Task: estimate the r2SCAN on r2SCAN+rVV10 geometries result for the adsorbed product of the step O-HfI3* + H2S → O-HfI2(SH)* + HI (earlier: HfI4 binds at O-H and loses I as HI) on (101) face of alpha-cristobalite SiO2 carrying 4.9 hydroxyls per square nanometre as single silanols (surface coverage 0.61 nm⁻²) (remark: the product may have lower forms).
Answer: ΔE_vac relative to the adsorbate-free surface 0.38 eV

Task: estimate the r2SCAN on r2SCAN+rVV10 geometries result for intact adsorbed TaCl5 on amorphous Si3N4 bearing 4.3 NH2 groups and 4.3 NH groups per square nanometer (surface coverage 0.86 nm⁻²) (remark: one small patch, and a learned potential made the glass; the surface is metastable, as it has a lower form; a bond of the surface opens).
Answer: ΔE_vac relative to the adsorbate-free surface 1.87 eV

Task: estimate the r2SCAN on r2SCAN+rVV10 geometries result for intact adsorbed GaCl3 on hydroxylated α-Al2O3(0001) surface with 15.3 bridging OH groups per nm² (surface coverage 0.73 nm⁻²).
Answer: ΔE_vac relative to the adsorbate-free surface 1.14 eV

Q: What does r2SCAN on r2SCAN+rVV10 geometries give for intact adsorbed Si2H6 on hydroxylated m-HfO2(-111) slab with 2.3 singly coordinated and 2.3 bridge-bonded OH groups per nm² of surface (surface coverage 0.76 nm⁻²)?
A: The ΔE_vac relative to the adsorbate-free surface is 0.27 eV.

Task: estimate the r2SCAN on r2SCAN+rVV10 geometries result for reacted Si2H6 (split into ClH3Si (with Cl from the slab, with no bond to the surface) and SiH3 (on Si)) on (2×1)-reconstructed Si(100) surface with each dimer atom capped by one Cl (surface coverage 0.85 nm⁻²) (remark: other products may be lower).
Answer: ΔE_vac relative to the adsorbate-free surface -0.03 eV

Q: What does r2SCAN on r2SCAN+rVV10 geometries give for intact adsorbed SiMe3Cl on amorphous InGaZnO4 with 6.9 OH per nm² (coverage 0.86 per nm²) (remark: one small patch, and a learned potential made the glass; the surface is metastable, as it has a lower form; partly dissociated, with a bond stretched by over 18%; at best metastable, as a reacted form is lower)?
A: The ΔE_vac relative to the adsorbate-free surface is 0.47 eV.

Q: What does r2SCAN on r2SCAN+rVV10 geometries give for reacted NF3 (split into F2N (on Ge) and F (on Si)) on H-terminated Si0.5Ge0.5(100)-(2×1) (one H per dimer atom) (surface coverage 0.82 nm⁻²) (remark: one random arrangement of the alloy; other products may be lower)?
A: The ΔE_vac relative to the adsorbate-free surface is 0.60 eV.